Computed values

- (301) CuSbSe surface [Pnma, no. 62]: r²SCAN+rVV10 surface formation energy 0.47 J/m^2
- (001) LiAgF3 surface [Cmmm, no. 65]: DFT-r2SCAN surface formation energy 0.46 J/m^2
- V8MoTc2 [C2/m], (10-1) surface: DFT-r2SCAN surface formation energy 3.09 J/m^2
- (001) Co2Al surface [P4/mmm, no. 123]: DFT-r2SCAN surface formation energy 2.37 J/m^2
- La3Th3Si4 [Amm2], (122) surface: DFT-r2SCAN surface formation energy 1.11 J/m^2
- (101) LaNiAs2 surface [P4/nmm, no. 129], no spin: r²SCAN+rVV10 surface formation energy 1.07 J/m^2
- (13-1) clinopyroxene CaMgSi2O6 surface: DFT-r2SCAN surface formation energy 1.22 J/m^2
- ThRu2Ge2 [I4/mmm], (105) surface: DFT-r2SCAN surface formation energy 1.52 J/m^2
- (100) CaZn3Pt4O12 surface [Im-3, no. 204]: DFT-r2SCAN (remark: may be polar) surface formation energy 1.67 J/m^2
- (01-12) Mn2Ti3Sn(PO4)6 surface [R3, no. 146]: DFT-r2SCAN surface formation energy 0.67 J/m^2
- BaPd2InSn [P4/nmm], (201) surface: DFT-r2SCAN surface formation energy 0.80 J/m^2
- Nb4CoSi [P4/mcc], (112) surface, no spin: DFT-PBEsol surface formation energy 2.70 J/m^2